thermal ALD of Ir on Ir(111) from IrCl(CO)3, then HI, then H2, doses: 10 Pa for 2 s then 100 Pa for 10 s then 100 Pa for 10 s, with 5 s purges
functional: a mean-field microkinetic model on RPBE//rev-vdW-DF2 (worse than guessing on published processes)
remark: this model missed its lab check; the model has no sink for the precursor's carbon, so any that stays limits growth; self-limited growth
net growth per cycle (GPC) of Ir at 200 °C: 0.64 atoms/nm²